Computed values

Within WC+SOC, Ga2BP3 (P3m1) is found to have a hole mass (harmonic mean over directions) of 0.238 m_e.

RbB2NbO6 (R-3) (on the lattice of KB2NbO6) was studied in r2SCAN meta-GGA, where its mean distance to the nearest neighbour equals 1.575 Å and its mean distance from the Rb site to its 6 nearest neighbours equals 2.897 Å.

Within GFN1-xTB (tight binding), B7N4P3 (I-4m2) (remark: doubtful) is found to have a mean electron mass of 2.03 electron masses.

Within revPBE0, Mg2SeTe (P3m1) (at 3 GPa) is found to have a calculated smallest direct gap of 3.521 eV.